Formula  Symmetry  System  Method  Remark  Result  experiment
Zn2SiO4  I-42m  (100) face, slab thickness = 4.7 Å  HSE06  -  calculated energy band gap 4.42 eV  bulk Zn2SiO4 (willemite, R-3): band gap 5.4 eV
TaW2Mo8  C2/m  (001) face, slab thickness = 11.9 Å  r²SCAN  -  electronic density of states near the Fermi level (within about 0.2 eV) 0.626 states/eV per atom  -
Heusler MnFe2Al  Fm-3m  Hg_Al, 1 in every 8 substituted  r²SCAN  not the ground state  electronic density of states near the Fermi level (within about 0.4 eV) 0.972 states/eV per atom; DOS spin polarization near EF -50.70 %; total spin magnetic moment of the cell 63.55 μ_B; max. atomic spin moment ms 2.970 μ_B  -
ZrAu2Ga  Fm-3m  (110) face, slab thickness = 7.0 Å  HISS  doubtful  electronic density of states near the Fermi level (within about 0.2 eV) 0.438 states/eV per atom  -
Na4MoN2O2  P-1  neutral V_O (4-fold site), calculated in a cell of 36 atoms  mBEEF  -  calculated widest band gap in the vicinity of the Fermi level 1.993 eV; calculated energy separation between the highest filled and lowest empty states 1.993 eV  -
FeRh4Si2  R-3m  (10-11) face, slab thickness = 3.5 Å  PET-OMat-S (machine-learned potential)  -  surface energy σ 1.94 J m⁻²  -
ScSe2  -  Ti_Sc in a sheet, 1 in every 12 substituted  r²SCAN  -  total spin magnetic moment of the cell 1 μ_B; max. atomic spin moment ms 0.331 μ_B  -
MgAg2Ga5  Pbam  -  GGA-PBEsol  -  lattice parameter a 5.608 Å; b lattice parameter 12.58 Å; c-axis length 3.939 Å  -
Hf5S8Se2  C2/m  -  PET-MAD-S 1.6+D3(BJ) (machine-learned potential)  -  mean atomic volume 22.9 Å^3/atom  -
AgHg2TlS4  I-42m  -  GGA-PBEsol  -  arithmetic mean of the Voigt and Reuss shear moduli 15.04 GPa; isotropic Young's modulus in the Voigt–Reuss–Hill (VRH) scheme 41.59 GPa; elastic stiffness coefficient c11 69.42 GPa; elastic stiffness coefficient c12 54.05 GPa; elastic stiffness coefficient c13 53.55 GPa  -
Y6MnSn2  P-62m  (10-10) face, slab thickness = 7.0 Å  GGA-PBEsol  -  vacuum work function 3.24 eV  -
Y3NO3  R-3m  neutral V_O, 28-atom supercell, referenced to the pure elements  r²SCAN  -  formation energy 7.08 eV  -
ZrAuGa  Pnma  -  GGA-PBEsol  without LO-TO splitting  top zone-centre optical mode 239 cm^-1  -
ordered Sr0.5Ca0.5Ni2Sn  P-6m2  -  SevenNet-0 (machine-learned potential)  -  arithmetic mean of the Voigt and Reuss shear moduli 29.20 GPa; isotropic Young's modulus in the Voigt–Reuss–Hill (VRH) scheme 75.88 GPa; elastic stiffness coefficient c11 158.0 GPa; elastic stiffness coefficient c12 76.83 GPa; elastic stiffness coefficient c13 24.85 GPa; elastic stiffness coefficient c33 69.61 GPa  -
ordered Cd0.25Zn0.75S0.5Se0.5  Cm  -  LDA  -  calculated energy band gap 1.21 eV  -
K2CuO2  -  (110)-oriented film, film thickness ~11 Å, plane indexed on the ordered lattice, Hg replacing the outermost Cu atoms  SCAN+rVV10  -  max. atomic spin moment ms 0.387 μ_B  -
Fe3Co2Pt4Ni  Pmm2  -  GGA-PBEsol  -  electronic density of states near the Fermi level (within about 0.4 eV) 0.964 states/eV per atom; DOS spin polarization near EF -44.95 %; max. atomic spin moment ms 2.894 μ_B  -
BeZn3S4  I-42m  (100) surface, 7.8 Å film  LDA  doubtful: it includes the strain energy of another functional's geometry  surface energy σ 1.73 J m⁻²  -
Ti3AlC  R-3m  Re_Al, 1 in every 7 substituted  r²SCAN+SOC  -  electronic density of states near the Fermi level (within about 0.4 eV) 0.563 states/eV per atom  -
Ta2V3Ni  R-3m  neutral v_V, 24-atom supercell, referenced to the pure elements  SevenNet-0 (machine-learned potential)  -  formation energy 1.91 eV  -
CdHg3Se3Te  R3m  neutral Te-on-Cd antisite, 32-atom cell, from the pure elements  HSE06  doubtful: it includes the strain energy of another functional's geometry  formation energy 2.81 eV  -
PdAu2  R-3m  (11-20) face, slab thickness = 4.3 Å  GGA-PBEsol  -  vacuum work function 5.24 eV  -
CeTeCl  P4/nmm  -  PET-OMat-S (machine-learned potential)  -  mean atomic volume 28.2 Å^3/atom  -
WRh  P4/mmm  -  PET-OMAD-S (machine-learned potential)  -  lowest zone-center optical phonon frequency (negative if imaginary) 136.4 cm^-1  -
ZrPtGa  P63/mmc  -  GGA-PBEsol  -  electronic density of states near the Fermi level (within about 0.4 eV) 0.574 states/eV per atom  -
Ba2TeS4  P21/m  Se substituting for S (site 1 of 3), 1 in 16  r²SCAN  -  calculated widest band gap in the vicinity of the Fermi level 1.703 eV; calculated energy separation between the highest filled and lowest empty states 1.703 eV  -
Al7As5Sb2  Cm  neutral Cu_i, 28-atom supercell, referenced to the pure elements  HSE06  doubtful: it includes the strain energy of another functional's geometry  formation energy 1.60 eV  -
LaPt3B  P4mm  Au_Pt (9-fold site), 5.56% Au doping  GGA-PBEsol  -  electronic density of states near the Fermi level (within about 0.4 eV) 0.284 states/eV per atom  -
Rh6Zn5B  Immm  (010) face, slab thickness = 8.9 Å  r²SCAN  -  vacuum work function 4.32 eV  -
ScHfIr2  -  (100)-oriented film, approx. thickness: 9 Å, orientation: {110} (parent cubic basis)  GGA-PBEsol  -  electronic density of states near the Fermi level (within about 0.2 eV) 0.596 states/eV per atom  -
Sc3IrO6  R-3  Ca substituting for Sc, 1 in 12  MACE-MPA-0+D3(BJ) (machine-learned potential)  -  substitutional energy 1.45 eV  -
Fe2CoNi3  Cmmm  (100) face, slab thickness = 6.9 Å  GGA-PBEsol  -  total magnetic moment per atom 1.51 μB/atom  -